Al2IClBr4 (space group P1) was studied in r2SCAN+D3(BJ) (remark: without LO-TO splitting), where its maximum zone-center phonon frequency (no LO-TO splitting) equals 382 1/cm.

IrAgCu6 (space group P4/mmm) was studied in r²SCAN, where its resistivity ρ at 300 K equals 7 uOhm cm.

rhombohedral Mo$_{2}$CGe (space group R3m) was studied in r2SCAN+SOC, where its cell volume per atom equals 13 Å3/atom.

Within r2SCAN+SOC, cubic Nb$_{3}$In (space group Pm-3n) (at 12 GPa) is found to have an average DOS within approximately ±0.2 eV of the Fermi level of 1.357 states/eV per atom.

Within PBEsol, orthorhombic Sc$_{2}$ZrN$_{3}$ (space group Immm) is found to have a ΔE$_{f}$ of -2.1 eV atom⁻¹.

Within HSE06, orthorhombic La$_{2}$NiCu$_{3}$ (space group Pmm2) is found to have an average DOS within approximately ±0.2 eV of the Fermi level of 0.577 states/eV per atom.

alpha-MgH2 (space group P42/mnm) was studied in HSE06, where its theoretical lowest direct band-gap energy E$_{dir}$ equals 5.864 eV.

Within SOGGA11, trigonal SrV$_{2}$PdO$_{8}$ (space group P-3) (remark: doubtful: it includes the strain energy of another functional's geometry) is found to have a ΔE$_{f}$ of -1.7 eV atom⁻¹.

Within HSE06, monoclinic BaCO$_{3}$ (space group C2/m) is found to have a theoretical lowest direct band-gap energy E$_{dir}$ of 6.012 eV.

Within r²SCAN, tetragonal CoNiTe$_{2}$O$_{2}$ (space group P4mm) is found to have a theoretical band gap of 0.0 eV.

Within HSE06, orthorhombic Sr$_{2}$MoH$_{2}$ (space group Fmmm) is found to have a cell volume per atom of 24 Å3/atom.

Within Stillinger-Weber (force field), triclinic Zn$_{6}$S$_{2}$TeSe$_{3}$ (space group P1) (-1.5% uniaxial strain along [001]) is found to have a cell volume per atom of 23 Å3/atom.

Within HSE06, tetragonal Nb$_{2}$Ru (space group P4/mmm) (remark: without LO-TO splitting) is found to have a maximum zone-center phonon frequency (no LO-TO splitting) of 264 1/cm.

Within HSE06, tetragonal Ba$_{2}$CaAl (space group P4mm) is found to have a C$_{13}$ of 10.39 GPa, a C$_{33}$ of 19.44 GPa, a C$_{44}$ of 7.82 GPa, a polycrystalline Poisson's ratio ν (Hill average) of 0.249, a longitudinal sound velocity v$_{l}$ (polycrystalline) of 2.851 km/s and a transverse sound velocity v$_{t}$ of the polycrystalline aggregate of 1.647 km/s.

Within DD-r2SCANH, chalcopyrite AgGaS$_{2}$ (space group I-42d) (+0.75% uniaxial strain along [001]) is found to have a theoretical lowest direct band-gap energy E$_{dir}$ of 2.614 eV. As measured, unstrained AgGaS2 (I-42d) has a band gap of 2.73 eV.

triclinic Ag$_{2}$HgZrS$_{2}$TeSe (space group P1) was studied in MACE-MPA-0 (machine-learned potential), where its cell volume per atom equals 29 Å3/atom.